Calculated properties

| Compound | Space group | Case | Functional | Result |
|---|---|---|---|---|
| Co₂GaHf | P6₃/mmc | W_Hf defect, dopant: W, 25% | PBEsol+DMFT | maximum long-time d-shell magnetic moment in the paramagnetic phase 0.239 μ_B; largest instantaneous d-shell magnetic moment 1.448 μ_B |
| AlAs₂Ga₄P₃ | R3m | - | MACE-MPA-0 (machine-learned potential) | B0 80 GPa |
| HfN₇TiZr₅ | Cm | C_N defect (site 6 of 7), site fraction 1/21 | PBEsol | substitutional energy 1.7 eV |
| InSn₂Zr | P4/mmm | (110)-oriented surface, 8.2 Å slab | r2SCAN | mean nearest-neighbor separation 2.975 angstrom; film thickness measured between the outermost atomic centers 5.896 angstrom; minimum interatomic distance 2.840 angstrom |